Computed values

* parallel-stacked bilayer WS2 along the AbA BcB → AbA CaC sliding path, under -2% biaxial strain, stacking listed bottom to top, anions in uppercase: LDA (remark: the same calculation in r2SCAN+rVV10 missed its lab check) width of a shear domain wall in the Frenkel–Kontorova model 4.29 nm